* clean tungsten (110) surface, bis(diethylamino)silane adsorbed on a full inhibitor layer of (dimethylamino)trimethylsilane (bound by SiMe3(NMe2) → SiC5H14N* + ½ H2; 2.0 per nm²), less one molecule per cell,, 1.48 nm² supercell: r2SCAN+rVV10 shortest hydrogen–tungsten distance, from the molecule to the surface 1.82 Å, shortest silicon–tungsten distance, from the molecule to the surface 2.49 Å, height of the precursor's Si relative to the undisturbed layer's topmost non-H atom -2.7 Å, adsorbate net charge from Bader analysis -0.73 e